Computed values

amorphous InGaZnO4 (a-InGaZnO4), Ga atom (with a share of the trapped electrons; neighbours O at 1.90, 1.95 and 2.03 Å; nearest metal Zn at 2.57 Å; 1.79 Å from the defect) at an O vacancy holding one H (charge -1; as H on metal; the missing O was bonded to 2 Ga and 1 Zn; nearest metals Zn at 1.6 Å, Ga at 1.8 Å, Ga at 1.9 Å, Zn at 3.2 Å and In at 3.3 Å); LAK ΔSCF on r²SCAN geometries (remark: not checked against measurements; a learned potential made the glass; it may ionize in a larger cell; metals trap two of the electrons, and in HSE06 such forms are almost never as stable as charge +1; without the cell's charged background, about 0.2 eV higher per unit of positive charge); Ga 2p core-level shift (CLS) from the mean Ga binding energy in the pristine film -0.58 eV